formula & space group & functional & computed E_g^dir [eV] \\
\hline
lithium bismuth niobium oxide Li2BiNbO6 & R-3 & HSE06@PBE & 2.828 \\